Simulation summary

Task: estimate the r²SCAN+DMFT at 600 K, paramagnetic result for orthorhombic CaMoO₃ (double counting: following, kelvin: 600).
Answer: paramagnet's gap by DMFT 0.0 eV

Q: What does PBEsol+DMFT at 600 K, paramagnetic give for cubic Mg₃MnO₄ in #221 (double counting: following, kelvin: 600)?
A: The paramagnet's gap by DMFT is 3.2 eV, the paramagnet's largest lasting local moment along one axis by DMFT is 4.81 μB and the largest instantaneous local moment along one axis by DMFT is 4.83 μB.

Task: estimate the r²SCAN+DMFT at 600 K, paramagnetic result for triclinic Cs₃NiO₃ in #2 (double counting: following, kelvin: 600).
Answer: paramagnet's gap by DMFT 2.7 eV, paramagnet's largest lasting local moment along one axis by DMFT 2.61 μB and largest instantaneous local moment along one axis by DMFT 2.67 μB

Task: estimate the PBEsol+DMFT at 600 K with no U on the anions, paramagnetic result for K2NiF5 in P4/mmm (double counting: following, kelvin: 600).
Answer: paramagnet's gap by DMFT 0.0 eV, mass enhancement by DMFT 2.90, electronic heat capacity coefficient γ by DMFT, per formula unit 9.9 mJ/(mol K²), paramagnet's largest lasting local moment along one axis by DMFT 0.80 μB and largest instantaneous local moment along one axis by DMFT 1.36 μB

Q: What does r²SCAN+DMFT at 600 K, paramagnetic give for orthorhombic Mg₃VO₄ in #65 (double counting: following, kelvin: 600)?
A: The paramagnet's gap by DMFT is 3.6 eV, the paramagnet's largest lasting local moment along one axis by DMFT is 2.91 μB and the largest instantaneous local moment along one axis by DMFT is 2.98 μB.

Q: What does r²SCAN+DMFT at 600 K, paramagnetic give for rhombohedral HgNiO₂ in #166 (double counting: following, kelvin: 600)?
A: The paramagnet's gap by DMFT is 2.5 eV, the paramagnet's largest lasting local moment along one axis by DMFT is 1.86 μB and the largest instantaneous local moment along one axis by DMFT is 1.90 μB.

Q: What does r²SCAN+DMFT at 600 K, paramagnetic give for rhombohedral Mg₃CoO₄ in #166 (double counting: following, kelvin: 600)?
A: The paramagnet's gap by DMFT is 5.0 eV, the paramagnet's largest lasting local moment along one axis by DMFT is 2.88 μB and the largest instantaneous local moment along one axis by DMFT is 2.90 μB.